First-principles data

Compound & Symmetry & Theory & Cell volume per atom [Å^3/atom] \\
\hline
PdCuAu3 & Cm, #8 & EAM (force field) & 16 \\
ZrTa2MoC3 & Cm, #8 & r²SCAN & 13 \\
Zr2Co2Ni & Immm & GGA-PBEsol & 15 \\
Ga2Al8P4Sb5As & C2 & GGA-PBEsol & 25 \\